Simulation summary

PdAuSn2 in P-3m1, -1.5% uniaxial strain along [0001] by DFT (PBE) -> cell volume per atom 22.0 Å3/atom
monoclinic HfTaC₂ in Cm, monoclinic, -2% (001) biaxial strain by DFT (r2SCAN) -> a 9.965 Å, b lattice parameter 4.442 Å, lattice constant c 6.484 Å, crystallographic density Dx 14.01 g/cm^3, ⟨dNN⟩ 2.221 Å, min. Hf–1NN distance 2.221 Å; vs observed: unstrained Ta0.5Hf0.5C (alloy, rock salt, Fm-3m): density = 13.6 g/cm³ (X-ray diffraction)
tetragonal GaAlP₂ in P4̄m2, tetragonal, +1% (001) biaxial strain by DFT (PBE) -> lowest Γ-point phonon frequency excluding acoustic modes (imaginary reported as negative) 125.1 cm-1, mean high-frequency relative permittivity 9.415, long-wavelength index of refraction (isotropic average) 3.068
orthorhombic HfSnO₄ in Cmmm, orthorhombic by DFT (PBEsol) -> crystallographic density Dx 8.122 g/cm^3, ⟨dNN⟩ 2.073 Å, a 6.774 Å, b lattice parameter 6.825 Å, lattice constant c 3.195 Å, d_min(Sn–any atom) 2.073 Å
rhombohedral Cr₂AlTaSe₆ in R3, rhombohedral by rSCAN -> DOS near EF (about ±0.2 eV) 0.295 states/eV per atom, spin polarization P close to the Fermi level -42.66 %, maximum site-projected spin moment 2.882 μB
PbCaTi2O6 in P4/mmm by DFT-LDA -> single-crystal elastic constant C33 366.5 GPa, single-crystal elastic constant C44 99.59 GPa, Poisson's ratio νH in the Hill approximation 0.273, longitudinal sound velocity vl (polycrystalline) 7.397 km/s, shear sound speed (polycrystalline) 4.136 km/s, Debye characteristic temperature from elastic data 609.9 K
tetragonal Na₂Re₂AsP in P4mm, tetragonal, +3% (001) biaxial strain by PW91 -> DOS near EF (about ±0.2 eV) 0.603 states/eV per atom, strain energy 18.41 meV/atom, mean in-plane normal stress in the tension-positive convention 4.974 GPa
monoclinic In₂NSb in Cm, monoclinic, -2.4% [100] uniaxial strain by DFT (PBEsol) -> computed bandgap energy 0.00 eV